Computed values

GeSiTiZr (Pm), neutral zirconium antisite on the titanium site (7-fold site), 32-atom host supercell by BEEF-vdW (remark: doubtful: the average over energy may be far from the value at the Fermi level itself, and can even change the other way) -> density of states within about 0.4 eV of the Fermi energy 0.431 states/eV per atom
LaCoPdSb2 (P4/nmm), (110) surface, 9.0 Å film by HSE12s -> theoretical Eg 0.00 eV
CaMg6ZnO8 (P4/mmm), neutral Mg vacancy (site 1 of 3), 32-atom cell, from the pure elements by DFT-PBEsol (remark: doubtful: it includes the strain energy of another functional's geometry) -> defect formation energy 8.79 eV
Li2RhO2F (P-3m1), neutral Rh vacancy, 54-atom cell by HISS -> theoretical maximum gap around the Fermi energy 2.777 eV, theoretical occupied-unoccupied gap 1.041 eV, net magnetic moment of the simulation cell (spin only) 3 Bohr magnetons, largest local spin magnetic moment μ_spin 0.259 Bohr magnetons
CrRh3(111) surface (Pm-3m), film thickness 8.6 Å by SevenNet-l3i5 (machine-learned potential) -> surface energy 1.91 J/m²
L21 AlCu2Sc by MACE-MPA-0 (machine-learned potential) -> atomic volume 15.0 Å3/atom
CoIr3Ru3(11-20) surface (R3m), film thickness 5.3 Å by DFT-r2SCAN (remark: doubtful) -> vacuum work function 4.76 eV
Hg2MgS4Zn(11-20) surface (R3m), film thickness 10.1 Å by AM05 -> theoretical direct band gap 1.639 eV